PBE+U+D3(BJ) predicts that Cu2CdSnO4 [C2/m] (-0.75% biaxial strain in the (001) plane) has an E_strain of 1.008 meV/atom and an avg. in-plane stress (+ = tension) of -1.452 GPa. Tersoff (force field) gives Ge3Si5 [P3m1] ((0001) plane strained biaxially by -1%) an E_strain of 2.653 meV/atom and an avg. in-plane stress (+ = tension) of -2.078 GPa. DFT (PBE) predicts that C [Fd-3m] ((001) in-plane biaxial strain of +3.6%, no out-of-plane cell relaxation) has an E_strain of 49.59 meV/atom and an avg. in-plane stress (+ = tension) of 35.28 GPa. DFT (PBEsol) predicts that gallium aluminum phosphide (Ga2AlP3) [Cc] (+0.75% uniaxial deformation along [001]) has an E_strain of 0.446 meV/atom and a σ_uniaxial (tensile > 0) of 0.994 GPa. GFN1-xTB (tight binding) gives rutile TiO2 [P42/mnm] ((001) plane strained biaxially by +0.75%) an E_strain of 0.733 meV/atom and an avg. in-plane stress (+ = tension) of 1.686 GPa. PET-OMat-S (machine-learned potential) gives strontium hafnium titanium oxide (Sr2HfTiO6) [Pmm2] ((010) plane strained biaxially by +3%) an E_strain of 17.40 meV/atom and an avg. in-plane stress (+ = tension) of 6.285 GPa. CHGNet 0.3.0 (machine-learned potential) gives RhCo intermetallic [R-3m] (-1% uniaxial deformation along [1-100]) an E_strain of 0.544 meV/atom and a σ_uniaxial (tensile > 0) of -1.338 GPa. bond-order (force field) predicts that zinc telluride (ZnTe) ((110) plane strained biaxially by +1.5%) has an E_strain of 3.462 meV/atom and an avg. in-plane stress (+ = tension) of 1.323 GPa. rev-vdW-DF2 predicts that PbGeSSe [Pm] ((001) in-plane biaxial strain of +2.4%, no out-of-plane cell relaxation) has an E_strain of 7.917 meV/atom and an avg. in-plane stress (+ = tension) of 2.058 GPa. EAM (force field) gives CoPtPdNi intermetallic [Cmmm] (uniaxial [001] strain of +1.5%, laterally clamped) an E_strain of 2.703 meV/atom and a σ_uniaxial (tensile > 0) of 4.395 GPa. Stillinger-Weber (force field) predicts that gallium nitride (GaN) (+1.2% uniaxial deformation along [1-100]) has an E_strain of 1.451 meV/atom and a σ_uniaxial (tensile > 0) of 3.388 GPa. DFT (PBEsol) predicts that γ-Li3VO4 (-1.5% uniaxial deformation along [001]) has an E_strain of 0.528 meV/atom and a σ_uniaxial (tensile > 0) of -0.752 GPa. PET-OMat-S (machine-learned potential) gives TbCuIn [P-62m] (-0.75% biaxial strain in the (0001) plane) an E_strain of 0.819 meV/atom and an avg. in-plane stress (+ = tension) of -0.810 GPa. PET-OMat-S+D3(BJ) (machine-learned potential) gives magnesium zinc oxide (MgZnO2) [Cm] ((001) in-plane biaxial strain of +3%, no out-of-plane cell relaxation) an E_strain of 17.92 meV/atom and an avg. in-plane stress (+ = tension) of 7.524 GPa. CHGNet 0.3.0 (machine-learned potential) predicts that 2H-SiC [P63mc] ((10-10) plane strained biaxially by -0.75%) has an E_strain of 0.924 meV/atom and an avg. in-plane stress (+ = tension) of -1.793 GPa. SevenNet-0 (machine-learned potential) gives CoAg intermetallic [P-6m2] (-3.6% uniaxial deformation along [11-20]) an E_strain of 11.15 meV/atom and a σ_uniaxial (tensile > 0) of -7.525 GPa. MEAM (force field) gives MnCoNi2 intermetallic [Pmmm] (-1% uniaxial deformation along [100]) an E_strain of 0.756 meV/atom and a σ_uniaxial (tensile > 0) of -2.175 GPa. GFN1-xTB (tight binding) gives MoSSe [P-6m2] ((0001) in-plane biaxial strain of +2%, no out-of-plane cell relaxation) (remark: doubtful: it relaxed to a cell whose proportions differ from the given one's by over 8%) an E_strain of 7.938 meV/atom and an avg. in-plane stress (+ = tension) of 3.222 GPa. GFN1-xTB (tight binding) predicts that indium gallium phosphide (InGa5P6) [Cm] (+1.2% shear, axes [100] and [001]) has an E_strain of 0.324 meV/atom and a shearing stress (τ) of 0.375 GPa. DFT (PBEsol) predicts that Ge2SeTe [Cm] (+2.4% shear, axes [100] and [010]) (remark: doubtful: a label or description may not fit the structure that was computed) has an E_strain of 1.038 meV/atom and a shearing stress (τ) of 0.595 GPa. PET-OMat-S (machine-learned potential) predicts that HgMnSSe [Cm] ((001) plane strained biaxially by +4.5%) (remark: doubtful) has an E_strain of 24.89 meV/atom and an avg. in-plane stress (+ = tension) of 3.230 GPa. PBE+D3(BJ) gives HfZrS2Se2 [P-3m1] (+2% uniaxial deformation along [1-100]) an E_strain of 3.330 meV/atom and a σ_uniaxial (tensile > 0) of 2.366 GPa. PET-MAD-S 1.6+D3(BJ) (machine-learned potential) predicts that SeS2 [C2] ((010) plane strained biaxially by -2%) (remark: doubtful: it relaxed to a cell whose proportions differ from the given one's by over 8%) has an E_strain of 2.790 meV/atom and an avg. in-plane stress (+ = tension) of -0.932 GPa. Stillinger-Weber (force field) predicts that CdZnSe2 [P63mc] (+3% biaxial strain in the (0001) plane, other dimensions held) has an E_strain of 20.95 meV/atom and an avg. in-plane stress (+ = tension) of 4.229 GPa.